{"compound": "AcPbO₂Br", "space_group": "I4mm, no. 107", "method": "r2SCAN+rVV10", "5f-projected electron count per Ac site in the occupied bands": 0.5, "occupied Ac 5f band center relative to the valence band maximum [eV]": -2.05, "2p-projected electron count per O site in the occupied bands": 4.8, "occupied O 2p band center relative to the valence band maximum [eV]": -1.59, "4p-projected electron count per Br site in the occupied bands": 5.3, "occupied Br 4p band center relative to the valence band maximum [eV]": -2.24}
{"compound": "Eu7Cl2F12", "space_group": "P-6", "system": "151Eu Mössbauer spectrum", "method": "r²SCAN", "mean IS (vs. EuF₃) [mm/s]": -14.6}
{"compound": "Zn5Ga4", "space_group": "I4/mmm", "method": "r²SCAN", "plasma frequency ωp [eV]": 9.45, "root-mean-square Fermi velocity [×10⁵ m/s]": 12.8, "electrical resistivity times electron MFP [×10⁻¹⁶ Ω m²]": 7.68, "plasma frequency along the direction where it is lowest [eV]": 8.89, "maximum Drude plasma frequency [eV]": 9.71, "ρ0λ along the best axis [×10⁻¹⁶ Ω m²]": 7.62}
{"compound": "LaZnSn", "space_group": "P63/mmc", "method": "r²SCAN", "small-sphere absorption in water over the 400–700 nm range [μm²/μm³]": 14, "small-sphere absorption in water over the 700–1350 nm range [μm²/μm³]": 3.3}
{"compound": "ScSe₂", "space_group": "P1̄, no. 2", "method": "r2SCAN+rVV10", "in-plane electron mass [m₀]": 0.74, "DOS effective mass md* of the conduction band [m₀]": 0.93, "effective density of states in the conduction band at room temperature [per cm³]": 2.3e+19, "energy separation between the two lowest conduction bands [eV]": 0.76, "effective mass of a hole (m*h) [m₀]": 0.44, "hole effective mass parallel to the layers [m₀]": 0.72}
{"compound": "CsAgHgSe2", "space_group": "Cmme", "method": "r2SCAN+rVV10", "ΔE(VB1–VB2) [eV]": 0.26}
{"compound": "C₂₂H₂₂Ag₂N₈O₆S₂", "space_group": "P1̄, no. 2", "method": "r2SCAN+rVV10", "average volume per atom [Å3/atom]": 10}
{"compound": "ScCo2Si2", "space_group": "I4/mmm", "method": "r²SCAN", "EFG tensor eigenvalue Vzz for Sc [×10²¹ V/m²]": -0.98, "(Vxx − Vyy)/Vzz at the Sc site": 0.00, "magnitude of the Sc quadrupole coupling constant [MHz]": 5.21, "highest Sc NQR frequency [MHz]": 1.12, "EFG tensor eigenvalue Vzz for Co [×10²¹ V/m²]": -1.65, "(Vxx − Vyy)/Vzz at the Co site": 0.00}
{"compound": "Li4FeGeO6", "space_group": "C2", "method": "r2SCAN+U", "ΘCW [K]": 1.8}
{"compound": "Li3AlAs2", "space_group": "Ibam", "method": "HSE06", "computed bandgap [eV]": 1.7}
{"compound": "Pu₂ULaO₈", "space_group": "Pmmm, no. 47", "method": "r2SCAN+U", "EFG tensor eigenvalue Vzz for La [×10²¹ V/m²]": 1.54, "(Vxx − Vyy)/Vzz at the La site": 0.68, "magnitude of the La quadrupole coupling constant [MHz]": 7.69, "highest La NQR frequency [MHz]": 1.57}
{"compound": "CaZn₂O₁₀P₂", "space_group": "Pbcn, no. 60", "method": "r2SCAN shifted to the HSE06 gap", "n∞": 1.58, "electronic dielectric constant": 2.50, "refractive index n (λ = 589 nm)": 1.60, "long-wavelength birefringence": 0.018, "birefringence (λ = 589 nm)": 0.021, "Abbe number (νd)": 47}
{"compound": "KMnAuS2", "space_group": "Cmme", "method": "r2SCAN+rVV10", "average volume per atom [Å3/atom]": 23}
{"compound": "Ba2InO", "space_group": "Cmcm", "method": "r2SCAN+rVV10", "CIELAB lightness": 75, "colour parameter a*": -2, "CIELAB b* (+ yellow, − blue)": 7, "metric chroma C*ab": 7}
{"compound": "WZrMn₂O₈", "space_group": "Cmmm, no. 65", "method": "r2SCAN+U", "DOS effective mass md* of the conduction band [m₀]": 2.9, "effective density of states in the conduction band at room temperature [per cm³]": 1.3e+20, "spacing of the two lowest conduction bands in the spin channel of the CBM [eV]": 0.63, "effective mass of a hole (m*h) [m₀]": 1.5, "m*_DOS,h [m₀]": 2.2, "VB effective density of states at room temperature [per cm³]": 8.2e+19}
{"compound": "PdLi₄GeO₆", "space_group": "C2, no. 5", "method": "r²SCAN", "ΔE(VB1–VB2) [eV]": 0.17}
{"compound": "LaSrAsSe", "space_group": "R3m, no. 160", "method": "r2SCAN+rVV10 shifted to the HSE06 gap", "RI at 589 nm (polarization ⊥ c)": 3.33, "n (E ∥ c, λ = 589 nm)": 3.34}
{"compound": "MnCaAs₂O₇", "space_group": "P2₁/c, no. 14", "method": "r2SCAN+U", "effective mass of electrons [m₀]": 0.48}
{"compound": "Ni2MnGa", "space_group": "Fm-3m", "method": "r²SCAN", "4p-projected electron count per Ga site in the occupied bands": 2.9, "normalized first moment of the occupied Ga 4p projected density of states about EF [eV]": -4.10}
{"compound": "Au₅MgSb", "space_group": "P4/mmm, no. 123", "method": "r²SCAN", "mean ε2 over 800–2500 nm (interband only, no Drude term)": 43}
{"compound": "Al₃ZnPt₄Ca₂", "space_group": "P4̄m2, no. 115", "method": "r²SCAN", "imaginary part of the interband dielectric function at 3 eV": 7.6, "imaginary part of the interband dielectric function at 5 eV": 6.1}
{"compound": "PaYNaS₄", "space_group": "Imma, no. 74", "method": "r2SCAN+rVV10", "VB effective density of states at room temperature [per cm³]": 5.5e+20, "energy offset ΔE to the next same-spin valence band [eV]": 0.00, "energy separation between the spin-up and spin-down valence-band maxima [eV]": 2.29}
{"compound": "CmBr₄", "space_group": "P1̄, no. 2", "method": "r2SCAN+rVV10 shifted to the HSE06 gap", "n∞": 2.16, "electronic dielectric constant": 4.66, "refractive index n (λ = 589 nm)": 2.32, "long-wavelength birefringence": 0.626, "birefringence (λ = 589 nm)": 0.905, "direct absorption edge (α = 1 μm⁻¹) [eV]": 3.18}
{"compound": "Zn₄Au₃Mg", "space_group": "Immm, no. 71", "method": "r²SCAN", "G [GPa]": 22.9, "Young's modulus (Y) [GPa]": 64.2, "lateral contraction ratio ν": 0.40, "crystallographic density Dx [g/cm^3]": 11.6, "bulk modulus [GPa]": 105, "AU": 6.8}